First-principles data

Crystal, Space group, Case, Functional, Remark, Result
KPrS2, R-3m, "(11-20) surface, 4.1 Å film", HSEsol, -, total magnetic moment per atom 0.5 μ_B/atom
ScInAl6N8, P3m1, "neutral aluminum vacancy (site 3 of 6), supercell size: 48 atoms", r²SCAN, -, total magnetic moment per cell 3 μB; maximum site-projected spin moment 0.572 μB
Pd2AuCu2, C2/m, -, PET-MAD-S 1.6 (machine-learned potential), without LO-TO splitting, highest-frequency Γ mode without LO–TO splitting 203 cm⁻¹
Ga7NP2As4, P1, "neutral gallium vacancy (site 3 of 7), supercell size: 28 atoms", HSE06, -, calculated gap between the highest occupied and lowest unoccupied levels 0.000 eV
Hf3Ta2Se10, C2/m, "2D sheet, 1 layer thick", rVV10, -, enthalpy of formation -0.9 eV/atom
Na2TaNbO6, R3, -, GGA-PBEsol, -, calculated E_gap 2.7 eV
hcp Co, P63/mmc, "(0001) surface, 17.9 Å film", LDA, -, total magnetic moment per atom 1.6 μ_B/atom
Pb3SnSe4, Pmn2_1, "germanium dopant on a lead site (site 1 of 2), substituted fraction x = 1/12", GGA-PBEsol, -, ΔE_sub 0.7 eV
AgCuAl2S4, I-42m, "indium dopant on an aluminum site, substituted fraction x = 1/8", r²SCAN, -, lattice constant a 5.351 Å; cell length c 11.21 Å; mean distance between the dopant and its 4 nearest neighbours 2.471 Å; relative change in mean atomic volume 1.788 %
CaRh3GaGe, P-6m2, "lithium dopant on a gallium site, substituted fraction x = 1/6", r²SCAN, -, ΔE_sub 1.6 eV
Ti2ZrMoC4, R3m, "Sc substituting for Zr, 1 in 4", r²SCAN, -, ΔE_sub 0.1 eV
Sc3Ru2Cu, P4/mmm, -, PET-OMat-S (machine-learned potential), -, mean atomic volume 17 Å3/atom
MgPtNiAl(110) surface, F-43m, t_film = 8.5 Å, HSE06, -, density of states N(E) averaged over approximately E_F ± 0.2 eV 0.305 states/eV per atom
RbLiBr2(100) surface, P4/nmm, t_film = 10.0 Å, GGA-PBEsol, -, ionization potential (IP) 6.3 eV
Y3CuSiSe7, P6_3, "neutral lithium interstitial defect, supercell size: 24 atoms", HSE06, doubtful, total magnetic moment per cell 0.167 μB; maximum site-projected spin moment 0.040 μB
YAgSnTe3, P21/m, "(100) surface, 8.5 Å film", HSE06, -, calculated E_g^dir 1.054 eV
ScPd2Cu(100) surface, I4/mmm, t_film = 10.1 Å, BEEF-vdW, -, density of states N(E) averaged over approximately E_F ± 0.2 eV 0.464 states/eV per atom
Ba2Au, I4/mcm, -, r²SCAN, -, lattice constant a 7.970 Å; cell length c 7.761 Å; theoretical density 6.354 g/cc; mean NN distance 3.464 Å; minimum nearest-neighbour distance 3.464 Å
Ti5MoCo4, P4/mmm, "hafnium dopant on a titanium site (site 2 of 3), substituted fraction x = 1/20", N12, -, density of states N(E) averaged over approximately E_F ± 0.4 eV 1.135 states/eV per atom
LaIrGa3(100) surface, I4mm, t_film = 6.4 Å, PET-OMat-S (machine-learned potential), -, surface energy σ 1.0 J/m2
Ge6SiC(010) surface, Cm, t_film = 7.5 Å, r²SCAN, -, mean NN distance 2.173 Å; film thickness measured between the outermost atomic centers 6.935 Å; minimum nearest-neighbour distance 1.821 Å
YBiO2I2, -, "bromine dopant on an iodine site (next to 1 Bi, 4 I, 4 O and 4 Y) in a sheet, substituted fraction x = 1/8", HSE06, doubtful, ionization potential (IP) 6.8 eV
double perovskite Ca2CoWO6, -, -, r²SCAN, -, calculated max. energy gap near E_F 0.939 eV; calculated gap between the highest occupied and lowest unoccupied levels 0.939 eV
KRhSe2(10-10) surface, P-3m1, t_film = 16.5 Å, GW (G₀W₀@PBEsol), -, calculated E_g^dir 1.216 eV